tetragonal La2Pt3AgGa4 in P-4m2 | DFT (r2SCAN) | compression modulus 118 GPa
orthorhombic TaVCr in Imma | DFT (r2SCAN) | compression modulus 235 GPa
hexagonal Sc4GeC2Sb in P-6m2 | DFT (r2SCAN) | compression modulus 108 GPa
Nb2Co3Pt4 in C2/m | DFT (r2SCAN) | compression modulus 232 GPa